Simulation summary

According to r2SCAN meta-GGA, SrCa(CO3)2 in R-3 has a formation energy of -2.43 eV/atom.

At the r2SCAN+rVV10 level, AgInHfS4 in P4122 shows a volume of 22.1 Å³/atom.